DFT results

a-InGaZnO₄, Zn atom (bonded to 4 O at 1.88 to 2.01 Å), defect-free, quenched sample 2 | r²SCAN with semicore states (remark: such values missed their lab check; a learned potential made the glass) | nuclear quadrupole coupling constant C_Q of ⁶⁷Zn 20.2 MHz